- La2Pt3Ga2 in No. 63: DFT-r2SCAN ε2 at 3 eV excluding the intraband (Drude) term 18, ε2 at 5 eV excluding the intraband (Drude) term 7.6
- Pd8GaBi2 in No. 12: DFT-r2SCAN V/N 16.9 Å³ per atom